Crystal & Symmetry & Case & Functional & Remark & Result \\
\hline
Ga4P2AsSb & P2221 & Sn substituting for As, 1 in 4 & LDA & doubtful & net spin magnetisation per cell 0.000 μB; largest atomic spin magnetic moment 0.000 μB \\
monoclinic MnCaF5 & No. 15 & Mn-site Sn, 1 in 4 & vdW-DF-cx & not the ground state & net spin magnetisation per cell 13 μB; largest atomic spin magnetic moment 4.040 μB \\
tetragonal GaAgS2 & - & Ga-site Cd, 1 in 8 & r2SCAN & doubtful: the moment doesn't fit the electron count, so bands are partly filled on this k-mesh & net spin magnetisation per cell 0.889 μB; largest atomic spin magnetic moment 0.042 μB \\
wurtzite AlN & P63mc & Ag substituting for Al, 1 in 36 & r2SCAN+rVV10 & - & net spin magnetisation per cell 2 μB; largest atomic spin magnetic moment 0.403 μB \\
rhombohedral AuSr4N2I & No. 166 & neutral Au vacancy defect, 32-atom cell & r2SCAN+D3(BJ) & - & net spin magnetisation per cell 1 μB; largest atomic spin magnetic moment 0.043 μB \\
scheelite-type SrMoO4 & I41/a & Ir substituting for Sr, 1 in 4 & MS0 & - & net spin magnetisation per cell 1 μB; largest atomic spin magnetic moment 0.748 μB \\
monoclinic Mg5CaSe6 & No. 12 & neutral Mg vacancy defect (site 3 of 3), 36-atom cell & r2SCAN & doubtful: the moment doesn't fit the electron count, so bands are partly filled on this k-mesh & net spin magnetisation per cell 0.769 μB; largest atomic spin magnetic moment 0.098 μB \\
rhombohedral AlFeLa2O6 & No. 148 & neutral La on the Fe site, 40-atom cell & MS2 & not the ground state & net spin magnetisation per cell 3 μB; largest atomic spin magnetic moment 0.946 μB \\
orthorhombic HfSr2S4 & No. 55 & S-site F (next to 2 Hf), 1 in 16 & DD-r2SCANH & doubtful & net spin magnetisation per cell 1 μB \\
Ga5Al2As6Sb & R3m & neutral Ga vacancy (site 5 of 5), 42-atom cell & PBEsol & doubtful: it relaxed to a cell whose proportions differ from the given one's by over 8% & net spin magnetisation per cell 0.247 μB; largest atomic spin magnetic moment 0.035 μB \\
cubic GaFe7N2 & No. 225 & neutral Fe vacancy defect (12-fold site), 40-atom cell & PBEsol & doubtful & net spin magnetisation per cell 37.69 μB \\
monoclinic AlWO4 & No. 12 & W-site Mg, 25% Mg & r2SCAN & - & net spin magnetisation per cell 0.000 μB; largest atomic spin magnetic moment 0.083 μB \\
tetragonal OsRbCsO4 & No. 82 & Rb-site Ca, 1 in 4 & r2SCAN+D3(BJ) & - & net spin magnetisation per cell 1 μB; largest atomic spin magnetic moment 0.115 μB \\
ilmenite-type ZnSiO3 & R-3 & Co substituting for Zn, 1 in 8 & PBEsol+SOC & - & net spin magnetisation per cell 2.996 μB; largest atomic spin magnetic moment 2.560 μB; maximum magnitude of the site-projected orbital moment 0.148 μB \\
trigonal V2MnBaLi2O8 & No. 147 & neutral Li self-interstitial, 42-atom cell & N12 & doubtful: the moment doesn't fit the electron count, so bands are partly filled on this k-mesh & net spin magnetisation per cell 15.74 μB; largest atomic spin magnetic moment 4.353 μB \\
triclinic V2O5 & No. 2 & vanadium-site Ca (5-fold site), 1 in 8 & r2SCAN+rVV10 & - & net spin magnetisation per cell 1.002 μB; largest atomic spin magnetic moment 1.060 μB \\
monoclinic MnCrY2O6 & No. 14 & neutral Cr on the Y site, 40-atom cell & r2SCAN & not the ground state & net spin magnetisation per cell 31 μB; largest atomic spin magnetic moment 3.442 μB \\
orthorhombic Mg2SiO4 & No. 36 & Si-site Mo, 1 in 6 & WC & - & net spin magnetisation per cell 0.000 μB \\
trigonal Sn2HfS6 & No. 164 & S-site As (site 1 of 3), 1 in 24 & LDA & doubtful: the moment doesn't fit the electron count, so bands are partly filled on this k-mesh & net spin magnetisation per cell 0.778 μB; largest atomic spin magnetic moment 0.150 μB \\
triclinic ZnCrSF5 & No. 1 & Zn-site Hg (4-fold site), 1 in 4 & PBEsol & - & net spin magnetisation per cell 12 μB; largest atomic spin magnetic moment 2.446 μB \\
Föppl-structure LiO & - & Li-site W (site 2 of 2), 1 in 16 & r2SCAN & - & net spin magnetisation per cell 1 μB; largest atomic spin magnetic moment 0.250 μB \\
stannite-type HgCu2GeS4 & - & Hg-site Pd, 1 in 4 & r2SCAN+rVV10 & doubtful: the moment doesn't fit the electron count, so bands are partly filled on this k-mesh & net spin magnetisation per cell 1.185 μB; largest atomic spin magnetic moment 0.418 μB \\
trigonal VHfBr6 & No. 162 & Br-site S, 1 in 18 & optB88-vdW & - & net spin magnetisation per cell 8 μB; largest atomic spin magnetic moment 2.554 μB \\
Ag3NbSe2Te2 & Cmm2 & neutral Ag-on-Nb antisite, 32-atom cell & PBEsol & doubtful: the moment doesn't fit the electron count, so bands are partly filled on this k-mesh & net spin magnetisation per cell 0.668 μB; largest atomic spin magnetic moment 0.091 μB \\
β-InSe & - & Se-site vanadium, 1 in 16 & r2SCAN+rVV10 & doubtful: the moment doesn't fit the electron count, so bands are partly filled on this k-mesh & net spin magnetisation per cell 2.778 μB; largest atomic spin magnetic moment 2.713 μB \\
Sn3Br2I4 & P-3m1 & In substituting for Sn (next to 3 Br and 3 I), 1 in 12 & LDA & doubtful: the moment doesn't fit the electron count, so bands are partly filled on this k-mesh & net spin magnetisation per cell 0.552 μB; largest atomic spin magnetic moment 0.175 μB \\
2H-WTe2 & - & W-site Ge, 1 in 8 & HSE06 & doubtful & net spin magnetisation per cell 0.500 μB; largest atomic spin magnetic moment 0.170 μB \\
tetragonal SnSr2O4 & No. 138 & Sn-site Bi, 1 in 4 & PBEsol+U & doubtful & net spin magnetisation per cell 0.295 μB; largest atomic spin magnetic moment 0.051 μB \\
orthorhombic ZnKRbGe & No. 38 & neutral Zn vacancy defect, 32-atom cell & r2SCAN & doubtful & net spin magnetisation per cell 0.250 μB; largest atomic spin magnetic moment 0.029 μB \\
monoclinic ordered MnClBr0.5I0.5 & No. 8 & Mn-site Cu (next to 3 Br and 3 Cl), 1 in 8 & SOGGA & doubtful: the moment doesn't fit the electron count, so bands are partly filled on this k-mesh & net spin magnetisation per cell 4.278 μB; largest atomic spin magnetic moment 4.409 μB \\
Na2MgZrSe4 & P2/m & neutral Zr vacancy, 32-atom cell & r2SCAN & doubtful: the moment doesn't fit the electron count, so bands are partly filled on this k-mesh & net spin magnetisation per cell 2.997 μB; largest atomic spin magnetic moment 0.413 μB \\
grattarolaite (Fe3PO7) & - & O-site F (3-fold site), 7.14% F & LDA & not the ground state & net spin magnetisation per cell 29 μB; largest atomic spin magnetic moment 4.136 μB \\